Calculations on S_{i} diffusion in tetragonal MoSi2 (space group I4/mmm) (fastest diffusion direction, in the (001) plane, p(H2S) = p(H2) = 1 bar, assuming a dilute solution and no compound formation) with RPBE + harmonic transition-state theory on rescaled r²SCAN geometries and vibrations (remark: not checked against measurements) yield a log10 permeability in atoms/(m·s) at 100 °C of -81.2, a log10 permeability in atoms/(m·s) at 400 °C of -36.3 and a log10 permeability in atoms/(m·s) at 800 °C of -15.4.
Calculations on a Cu dopant on a Zn site neighboring a Li dopant on a Zn site in ZnO (charge -1, spin 1/2, about Cs symmetry, nucleus: O with 1 Cu at 1.86 Å, 2 Zn at 1.94 Å and 1 Li at 2.03 Å, 1.86 Å from the atom with the most spin) with r²SCAN on HSE06 geometries (remark: in a test radical the isotropic part was over 25% off the all-electron value) yield an isotropic hyperfine interaction with the oxygen-17 nucleus of -39.3 MHz and a ¹⁷O anisotropic HFCC A_aniso (A∥ = A_iso + 2A_aniso) of -25.9 MHz.
With rev-vdW-DF2, we obtain for outward migration of hydrogen at Rh(100) (initial state: most stable site 2.15–4.3 Å deep, final state: most stable subsurface site down to 2.15 Å, moving atom: the most weakly adsorbed of 9 H per cell (15.5 nm⁻²), others remain adsorbed) (remark: not checked against measurements) an overall activation barrier Ea (not ZPE-corrected) of 0.46 eV, a zero-point energy correction to the barrier of 0.08 eV and an attempt frequency at 300 °C of 6.1e+12 s⁻¹.
With harmonic transition-state theory on rev-vdW-DF2, we obtain for the reaction SiI3* → SiI2* + I* on Si/Ti-terminated C54-TiSi2(131) (axes a < b < c) (remark: this method missed its lab check on barriers) a 200 °C forward rate constant, log10(k/s⁻¹) of 12.1, a 300 °C forward rate constant, log10(k/s⁻¹) of 12.2, a 400 °C forward rate constant, log10(k/s⁻¹) of 12.2 and a log10(k_rev/s⁻¹) at 300 °C, per site at unit coverages of 9.1.
Calculations on the reaction O-Ti(OiPr)3* + H2O → O-Ti(OH)(OiPr)2* + iPrOH (co-reactant's ligand exchange; following O-H* + Ti(OiPr)4 → O-Ti(OiPr)3* + iPrOH; the grafted Ti is bonded to one O and one OH of the surface) on anatase TiO2(001) ALD starting surface with 4.7 terminal hydroxyls (OH) per nm² (A = 1.28 nm² per surface cell) with rev-vdW-DF2//r²SCAN+rVV10 (remark: r2SCAN+rVV10 missed its lab check on barriers; a higher saddle may lie on the way; a lower path may exist; other bonds change too; the saddle covers only a later part of the step; the saddle covers only part of the step) yield a ΔE‡_rev (adsorbed products) of 0.03 eV.
Calculations on a Ga dopant on an Al site neighboring a Zn dopant on an Al site in corundum (Al2O3) (charge 0, spin 1/2, about C1 symmetry, nucleus: O with 3 Al at 1.84 to 1.92 Å and 1 Zn at 2.16 Å, 2.66 Å from the atom with the most spin) with DD-PBE0 on HSE06 geometries (remark: HSE06, which gave the structure, may spread the hole too far) yield an isotropic hyperfine interaction with the oxygen-17 nucleus of -5.48 MHz, a ¹⁷O anisotropic HFCC A_aniso (A∥ = A_iso + 2A_aniso) of -6.15 MHz, a ¹⁷O quadrupole coupling constant of 3.02 MHz and a site spin magnetisation (Voronoi-cell integration) of 0.033 electrons.
Calculations on the reaction O-H* + BF3 → O-BF2* + HF (first ligand exchange) on hydroxylated α-cristobalite SiO2(101) (single silanols, 4.9 OH/nm²) (in-plane supercell area of 1.63 nm²) with r²SCAN+rVV10 (remark: this method missed its lab check on barriers) yield an activation energy from the adsorbed state of 0.60 eV, an energy of the activated complex with the isolated reactants taken as zero of -0.09 eV, a ΔE‡_rev (adsorbed products → TS) of 0.54 eV and an overall energy barrier including desorption (largest rise from any state to a subsequent one) of 0.68 eV.
Calculations on an F atom (bonded to C, and to Zr of the surface; one of 2 alike) of intact adsorbed octafluorocyclobutane on bare monoclinic ZrO2(-111) (coverage 0.75 per nm²) with HSE06 ΔSCF on r²SCAN+rVV10 geometries (remark: not checked against measurements) yield a F 1s binding energy shift relative to F bonded to C in gas-phase C4F8 of -0.57 eV.